r2SCAN+rVV10 predicts that orthorhombic Na2TiO3 in Imm2 has a magnetic moment of 0.00 Bohr magnetons per atom. rev-vdW-DF2 predicts that trigonal Li2Ba2LaN3 in P3m1 has a V/N of 20.0 A^3/atom. DFT (r2SCAN) predicts that tetragonal NiHg2 in P4/mmm has a magnetic moment of 0.00 Bohr magnetons per atom. r2SCAN+U predicts that orthorhombic Mg2NiO2(BO3) in Pbam has a formation energy with respect to competing phases of -5 meV per atom. hybrid DFT (HSE06) gives hexagonal CsLuF4 in P63/mmc a V/N of 18.0 A^3/atom. r2SCAN+rVV10 predicts that NaLiPb2F6 in Fm-3m has a calculated VBM–CBM gap of 4.24 eV. DFT (r2SCAN) gives tetragonal Mn4AuAl in P4/mmm a V/N of 15.1 A^3/atom. DFT (r2SCAN) gives tetragonal NiPd2Be3 in P4/mmm a magnetic moment of 0.00 Bohr magnetons per atom. DFT (r2SCAN) predicts that tetragonal BaSnN2 in I-42d has a calculated VBM–CBM gap of 1.92 eV. LAK predicts that RbBeP in P63/mmc has a V/N of 22.6 A^3/atom. hybrid DFT (HSE06) gives tetragonal perovskite barium titanate a calculated direct band gap of 3.69 eV. When BaTiO3 (P4mm) is measured, the smallest direct gap is 3.05 eV (298 K, optical absorption). DFT (r2SCAN) gives orthorhombic NaVCl3 in Cmcm a calculated direct band gap of 2.57 eV.